Computed values

DFT (LDA) predicts that Mg₂Zn₃Se₄Te [R3m, rhombohedral] has an effective mass of electrons of 0.10 m_e.
TASK predicts that BaCaSe₂ [R3̄m, rhombohedral] has a computed energy gap of 3.27 eV.